First-principles data

At the optB86b-vdW on r²SCAN geometries level, Ru_{i} in Ni2Si (Pnma, orthorhombic) (remark: not checked against measurements; it pushes an atom of Ni off its site) shows a solution energy (against bulk Ru) of 2.97 eV. At the PBEsol + Kubo-Greenwood level, Ru randomly substituted for Ta in Ta (Im-3m, cubic) (c = 12.0/100 per lattice site, no phonons, direction-averaged) shows a residual resistivity of 19.0 μΩ cm and a residual resistivity per defect concentration of 1.6 μΩ cm per % of sites. According to r²SCAN, an O atom (bonded to 3 In; 2.73 Å from the defect) at an O vacancy with one H 2.6 Å away (charge -1; as H on metal; the missing O was bonded to 3 In; the metals nearest to the vacant site are In at 1.7 Å, In at 1.8 Å, In at 2.3 Å, In at 3.1 Å and Ga at 3.4 Å) in amorphous In-Ga-Zn oxide (In:Ga:Zn = 2:1:1) (remark: not checked against measurements; a learned potential made the glass; it may ionize in a larger cell; metals trap two of the electrons, and in HSE06 such forms are almost never as stable as charge +1; without the cell's charged background, about 0.2 eV higher per unit of positive charge; with the core hole its sign may differ) has an initial-state O 1s binding-energy shift (relative to its element's mean in the defect-free film) of -0.90 eV and an initial-state O 1s binding-energy shift (relative to the same atom without the defect) of 0.01 eV. At the r²SCAN level, interstitial Be (Be_{i}) diffusion in Mo2C (Pbcn, orthorhombic) (setting with a shortest and b longest) shows a Bader charge of Be (at the transition state) of 1.47 e, a magnetic moment of Be (at the transition state) of 0 μB, a relaxation volume (at the transition state) of 7.9 Å³, a shortest Be-C distance (at the transition state) of 1.80 Å and a shortest Be-Mo distance (at the transition state) of 2.11 Å. At the r²SCAN level, an N vacancy near the interface of Si3N4 on the polar faces of GaN (2.2 Å into the amorphous Si3N4 from interface 2, the N face, (000-1), of GaN against Si3N4, at a site bonded to 3 Si, Fermi level at the VBM of GaN, against N2 molecules) (remark: one site in one model; its rebonding leaves an atom further out short of a bond; not converged with the cell's size; not checked against measurements) shows a formation energy (charge +2) of -1.11 eV. At the HSE06 level, the V_{Ga}-Be_{Ga} complex in wurtzite GaN (lowest formation energy configuration for each q) (remark: the pair may not be bound; not checked against measurements) shows a transition level above valence band (-2/-3) of 2.20 eV, a pressure coefficient of the transition level's height above the valence band (-2/-3) of 6 meV/GPa and a pressure coefficient of the transition level's depth below the conduction band (-2/-3) of 32 meV/GPa. According to HSE06, the Sn_{In}-Mg_{In} complex in cubic In2O3 (charge +1, spin 1/2, on the In site with 6 O at a mean 2.18 Å and the In site with 6 O at a mean 2.19 Å, about C1 symmetry, nucleus: In with 6 O at 2.13 to 2.27 Å, 4.64 Å from the atom with the most spin) (remark: the isotropic part lacks core polarization) has a principal ¹¹⁵In hyperfine value (smallest in size) of -63.0 MHz, a principal ¹¹⁵In hyperfine value (middle in size) of -72.8 MHz and a principal ¹¹⁵In hyperfine value (largest in size) of -73.4 MHz. According to G0W0@ωB97X-D3(BJ)//ωB97X-D3(BJ), gaseous CrOF2 (name: difluorooxochromium) (remark: not checked against measurements) has a binding energy of occupied level 7 (counted from the highest, with levels of like energy grouped) of 15.0 eV, a binding energy of occupied level 8 (counted from the highest, with levels of like energy grouped) of 15.2 eV, a binding energy of occupied level 9 (counted from the highest, with levels of like energy grouped) of 15.4 eV, a binding energy of occupied level 10 (counted from the highest, with levels of like energy grouped) of 15.8 eV, a binding energy of occupied level 11 (counted from the highest, with levels of like energy grouped) of 16.0 eV and a binding energy of occupied level 12 (counted from the highest, with levels of like energy grouped) of 16.2 eV. At the rev-vdW-DF2 level, the band of the O-H stretch of OH bonded to Si (one mode per cell) at the reacting site after the step O-HfBr3* + H → O-HfBr2* + HBr (earlier: HfBr4 binds at O-H and loses Br as HBr) on α-cristobalite SiO2(101) with 4.9 single silanols per nm² (1.6 nm² cell) (remark: not checked against measurements; the product may have lower forms) shows an infrared intensity (per cell, field normal to the surface) of 43 km/mol. According to r²SCAN, the Si_{Al}-Sc_{Al} complex in 2H-AlN (charge -1, C1 symmetry, atom: the defect's Si, with 3 N, 1 Al and 1 Sc as neighbours) has a single-atom (Einstein) wavenumber (stiffest axis, with all other atoms held) of 550 cm-1, a single-atom (Einstein) wavenumber (middle axis, with all other atoms held) of 498 cm-1 and a single-atom (Einstein) wavenumber (softest axis, with all other atoms held) of 338 cm-1. At the r²SCAN on r²SCAN+rVV10 geometries level, an O atom (bonded to Mo; accepting an H bond from O) of intact adsorbed MoOCl4 on surface-hydroxylated m-ZrO2(-111) (4.5 OH_br/nm²) (surface coverage 0.75 nm⁻²) (remark: a bond of the surface opens) shows a Bader charge of O (ground state) of -0.76 e, a Bader charge of O (with the core hole, counting its charge) of -0.55 e and an adsorbate's gain of Bader electrons with the core hole (which overstates the charge transfer) of 0.34. According to HSE06-D3(BJ)//r²SCAN+rVV10, the reaction C2H5* + H* → C2H6(g) (recombinative desorption) at two bonded surface atoms (Al-C2H5 and As-H) on otherwise clean AlAs(110) (1.36 nm² cell) (remark: r2SCAN+rVV10 missed its lab check on barriers; a higher saddle may lie on the way) has an activation barrier of 1.34 eV and a reverse barrier (from the adsorbed products) of 1.64 eV. According to ωB97X-D3(BJ), the prereaction complex for the ligand exchange RuH2Cl2(g) + SiH4(g) → RuH3Cl(g) + SiH3Cl(g) (S = 1) has a net spin population on the first reactant's atoms of 1.99. According to RPBE//rev-vdW-DF2, the reaction Ru(cyclo[CH2CHCHCHCHCH])(cymene)* → Ru(cymene)* + cyclo[CH2CHCHCHCHCH]* on Ru(10-11) (cymene: p-cymene) (remark: an adsorbate's ring lies on the surface, and has nearly left its metal; only an estimate, as no saddle converged) has an activation barrier from the adsorbed reactant of 0.00 eV. At the PBEsol on rescaled r²SCAN geometries level, a free-standing 1.75 nm thick (100) film of CoSi (P213) (32 atomic layers, both faces Co/Si-terminated and cut 0.87 Å above the next Co/Si layer, with 5.2 H atoms/nm² adsorbed in an ordered layer on the top face) (remark: this method missed its lab check on elements' work functions) shows a work function (mean of the top and bottom faces) of 4.68 eV. According to HSE06 on r²SCAN geometries, substitutional Ga on the P site at the P-core 90° Shockley partial in InP (F-43m, cubic) (Burgers vector 1/6⟨112⟩, line along ⟨110⟩, glide plane (111), core structure: glide set, with the double-period reconstruction, one defect per 16.7 Å of line) (remark: not checked against measurements) has a most stable charge state (at the core, Fermi level at mid-gap) of 0.00 e, a most stable charge state (in the bulk, Fermi level at mid-gap) of 0.00 e, a transition level above the bulk valence band (0/-1, at the core) of 0.75 eV, a transition level above the bulk valence band (-1/-2, at the core) of 0.97 eV, a transition level above the bulk valence band (+1/0, in the bulk) of 0.52 eV and a transition level above the bulk valence band (0/-1, in the bulk) of 0.77 eV. At the optB88-vdW//rev-vdW-DF2 level, the reaction SiH2F2* → SiH2F* + F* on Si-terminated ZrSi2(021) (axes c < a < b) (remark: not checked against measurements) shows a reaction energy (each species adsorbed separately) of -0.80 eV. According to r²SCAN+rVV10, Sn-doped polar orthorhombic Hf0.5Zr0.5O2 (Pca2₁) with Sn on 6.25% of cation sites ((111) film, -2% biaxial strain, one Hf15Zr15Sn2O64 SQS, lowest-barrier unconstrained switching path found, 32 f.u.) has a volume per cation site (at the transition state) of 32.95 Å³ and a calculated band gap (at the transition state) of 4.44 eV. At the transition-state theory with Eckart tunneling on r²SCAN-D4//ωB97X-D3(BJ) level, the gas-phase addition W((CH3)3CN)2(N(CH3)2)2 + N2H4 → W((CH3)3CNH)((CH3)3CN)(N(CH3)2)2(NH2NH) (remark: not checked against measurements; may be far slower at low pressure) shows a log10 of the rate constant in cm³ molecule⁻¹ s⁻¹ (100 °C, high-pressure limit) of -25.1, a log10 of the rate constant in cm³ molecule⁻¹ s⁻¹ (200 °C, high-pressure limit) of -23.3, a log10 of the rate constant in cm³ molecule⁻¹ s⁻¹ (300 °C, high-pressure limit) of -21.9 and a log10 of the rate constant in cm³ molecule⁻¹ s⁻¹ (400 °C, high-pressure limit) of -21.0. According to PBEsol ΔSCF on r²SCAN+rVV10 geometries, a C atom (in a molecule with no bond to the surface; bonded to H and 2 C; one of 5 alike) of intact adsorbed PhSH on amorphous Al2O3 with 7.2 OH per nm² (coverage 0.90 per nm²) (remark: not checked against measurements; one small patch, and a learned potential made the glass; the surface is metastable, as it has a lower form) has a core-level C 1s binding-energy shift (relative to C bonded to H and 2 C in gaseous PhSH, a mean over 5 such atoms) of -0.28 eV. At the r²SCAN+rVV10 with HSE06 band edges level, Mn on B's site in h-BN (P63/mmc) (in the growth that favours it most, with chemical potentials relative to the elements of -0.51 eV for Mn and -1.77 eV for B) (remark: not converged with the cell's size; not checked against measurements) shows a formation energy with Fermi level at valence band top (charge +1) of 1.72 eV, a formation energy with Fermi level at valence band top (charge 0) of 3.92 eV, a formation energy with Fermi level at valence band top (charge -1) of 7.46 eV, a formation energy with Fermi level at valence band top (charge -2) of 12.84 eV and a formation energy with Fermi level in mid gap of 3.92 eV. According to ωB97M-V/SMD//B3LYP-D4 with 12 explicit outer waters, aqueous [Mn(C4H5O6)(H2O)4]⁺ (octahedral, sextet, ligand bound by 1 alcohol OH and 1 carboxyl O, protonated at alcohol O, carboxyl O and coordinated alcohol O; ligand, in any protonation state: L-tartrate) has a total intrinsic atomic orbital charge on the outer waters of 0.53 e. According to r²SCAN ΔSCF on r²SCAN+rVV10 geometries, a Hf atom (in C9H23HfN3; bonded to 3 N, and to 2 O of the surface) of the adsorbed product of the step O-Hf(NEtMe)3* + O → O-Hf(NEtMe)2(NMeCHMe)* + OH (earlier: Hf(NEtMe)4 binds at O-H and loses NEtMe as HNEtMe) on OH-terminated m-HfO2(-111) (terminal OH: 2.3 nm⁻², bridging OH: 2.3 nm⁻²) (surface coverage 0.76 nm⁻²) (remark: its lab check passed, but had no case like this; its calibration, in a metal, may not carry over; the product may have lower forms; less sure for a transition metal in a compound) has a core-level Hf 4f7/2 binding energy (from the vacuum level of the adsorbate-free surface, calibrated to one measured line) of 20.28 eV. According to r²SCAN, Al3Sc (Pm-3m, cubic) (L1_2 structure, uniaxial tension along [211], all other stress components relaxed) (remark: this method missed its lab check; in r2SCAN an instability sets in before the peak) has an ideal tensile strength (first peak of the true stress) of 15.7 GPa and a ratio of the ideal strength to the Young's modulus of 0.079.